[DFT (r2SCAN)] Y3U2Ru4 (C2/m, no. 12): density = 9.56 g/cm³, energy above competing phases = 46 meV/atom, cohesive energy = 5.83 eV/atom, states at Fermi level = 0.64 per eV per atom
[hybrid DFT (HSE06)] Y(SeO3)F (P21/c, no. 14): formation energy = -2.46 eV per atom
[DFT (r2SCAN)] In2ZrSe3 (P21/m, no. 11): density = 5.42 g/cm³, energy above competing phases = 38 meV/atom, cohesive energy = 3.99 eV/atom
[DFT (PBEsol)] HfNi6Si4 (R-3m, no. 166), (0001) slab, NM calculation: work function = 5.17 eV
[DFT (r2SCAN)] CsCuSe4 (P212121, no. 19), (014) slab (remark: perhaps lowered by a distortion): surface energy = 0.21 J/m²
[DFT (r2SCAN)] Cu16Ga15RuSe24S8 (P1): volume = 20.9 Å³ per atom
[PET-MAD, in a cluster expansion on structures that the potential relaxed and DFT didn't] Zn2TaN3 (Cmc21, no. 36), pair: Ta Zn (remark: not scaled to DFT): ordering energy by a learned potential's cluster expansion, scaled to DFT = 159 meV per atom
[r²SCANh] In31RhTe16S32 (Cm, no. 8): formation energy = -0.65 eV per atom
[RPA, on RPBE's structures] AlB2-type CaGa2 (P6/mmm, no. 191), (0001) slab, sites: 1: adsorption energy of H in the RPA = -0.46 eV
[HSE06, as a correction to r²SCAN] HT-clinoenstatite MgSiO3, (110) slab: electron affinity by HSE06 = 2.16 eV, ionisation energy by HSE06 at the most stable face = 8.74 eV
[DFT (r2SCAN)] Cr2TeO6 (P42/mnm, no. 136), (100) slab: surface energy = 1.55 J/m²
[r²SCAN+rVV10] Bi3Te2Se2 (C2/m, no. 12), (11-3) slab: surface energy = 0.33 J/m²
[DFT (r2SCAN)] TiO(SO4) (C2/c, no. 15): shear modulus = 48 GPa, Young's modulus = 117 GPa
[hybrid DFT (HSE06)] CaTeO3 (P21, no. 4): calculated least direct gap = 4.13 eV
[r²SCAN+rVV10] LiCe3Se4 (Pm-3m, no. 221): formation energy = -2.03 eV per atom
[hybrid DFT (HSE06)] Zn4Fe4Rh3TiO16 (C2/c): volume = 10.8 Å³ per atom
[DFT (r2SCAN)] V11Ge8 (Pnma, no. 62): bulk modulus = 129 GPa
[DFT (r2SCAN)] Zr6FeTe2 (P-62m, no. 189): formation energy = -0.55 eV per atom
[r²SCAN+rVV10] MgZrO3 (R3c, no. 161): flatness of the equilibrium shape = 1, mean surface energy of the equilibrium shape = 1.94 J/m²
[r²SCAN+U] Ti9O17 (P-1): magnetic moment = 0.00 μB per atom
[DFT (r2SCAN)] BiO(NO3) (Aem2, no. 39): electronic permittivity by r2SCAN = 3.98
[DFT (r2SCAN)] PtSnS (P213, no. 198): density = 9.81 g/cm³, energy above competing phases = -97 meV/atom, cohesive energy = 4.62 eV/atom; vs measured: PtSnS (orthorhombic): density 10.06 g/cm³ (X-ray density)
[hybrid DFT (HSE06)] BaPbF6 (R-3m, no. 166): formation energy = -2.79 eV per atom
[HSE06, as a correction to r²SCAN+rVV10] Ac6IrO12 (R-3, no. 148), (0001) slab: ionisation energy by HSE06 = 5.89 eV, electron affinity by HSE06 at the most stable face = 3.77 eV
[DFT (r2SCAN)] PrMoO4 (C2/c): formation energy = -2.83 eV per atom
[DFT (r2SCAN)] hexagonal Sc3In (P63/mmc, no. 194), (10-13) slab: work function = 3.52 eV
[an optimally tuned hybrid with spin-orbit coupling] InTaO3 (C2/m, no. 12): calculated band gap = 3.07 eV
[r²SCAN+rVV10] Rb2SnTe5 (I4/mcm, no. 140): magnetic moment = 0.00 μB per atom
[DFT (r2SCAN)] Sr3La4O9 (R3, no. 146), (10-17) slab: surface energy = 0.77 J/m²
[r²SCAN+rVV10] Cu2CdSiSe3S (Cm, no. 8): formation energy = -0.50 eV per atom
[DFT (r2SCAN)] Ag2ZnSiS4 (Pc, no. 7): density = 4.36 g/cm³, energy above competing phases = -15 meV/atom, cohesive energy = 3.58 eV/atom; vs measured: density 4.366 g/cm³ (monoclinic, calculated from X-ray cell)
[DFT (r2SCAN)] Fe3Ni8 (C2/m, no. 12): largest atomic moment = 3.12 μB, magnetisation = 1.41 T, size of the spin polarisation at Fermi level = 66 %, lead of parallel spins over the best other order = 39 meV per magnetic atom